formula  symmetry  system  functional  result
Ta2NbTiSi4  Pmm2  -  LAK  electronic density of states near the Fermi level (within about 0.2 eV) 0.394 states/eV per atom
MoSiC2  R3m  (10-10) in-plane biaxial strain of +2.4%  DFT (LDA)  electronic density of states near the Fermi level (within about 0.2 eV) 0.424 states/eV per atom; mean magnitude of the group velocity on the Fermi surface 2.908 10⁵ m/s